IrSbTe (Pca21), (100) slab, 12.8 Å thick film by DFT-PBE -> calculated minimum direct band gap 0.406 eV
tetragonal SiS2 (I-42d), (110) slab, 12.0 Å thick film by DFT-PBE -> mean NN distance 2.104 Å, distance between the top and bottom atomic planes of the slab 11.84 Å, minimum nearest-neighbour distance 1.951 Å